Calculated properties

Compound; Case; Method; Remark; Short lattice constant of the pseudocubic cell [angstrom]; Length of the middle pseudocubic axis [angstrom]; Largest of the three pseudocubic cell lengths [angstrom]
dual cation-doped m-Hf0.5Zr0.5O2 (P21/c) with Al on 6.25% and Ce on 3.12% of cation sites and charge-compensating vacancies on 1.56% of O sites; stress-free, Zr15Hf14Al2CeO63 SQS supercell, one configuration; PBEsol; not checked against measurements; 5.114; 5.170; 5.273